First-principles data

Compound	Space group	Method	Heat of formation [eV/atom]
NbZn2Al	P4/mmm	r²SCAN	-0.33